DFT results

Compound, Functional, Remark, Result
the reaction OOH* → OH* + O* on Ru(0001), harmonic transition-state theory on RPBE//rev-vdW-DF2, a bond is so stretched that an adsorbate may be little more than its pieces; the path may not begin at the reactant's pose; no saddle was found on the path, lg(k_fwd/s⁻¹) at 200 °C 12.9; lg(k_fwd/s⁻¹) at 300 °C 13.0; lg(k_fwd/s⁻¹) at 400 °C 13.1
dissociation of adsorbed CH3NH2 into adsorbed CH2NH2 and H on Mo(321), harmonic transition-state theory on optB88-vdW//rev-vdW-DF2, the same calculation in rev-vdW-DF2 missed its lab check on barriers, "lg(k_fwd/s⁻¹) at 200 °C 5.9; lg(k_fwd/s⁻¹) at 300 °C 7.0; lg(k_fwd/s⁻¹) at 400 °C 7.7; log10 of the reverse rate constant in s⁻¹ at 300 °C, per site at unit coverages 0.6; log10 of the reaction probability per gas-surface collision at 300 °C 0.0"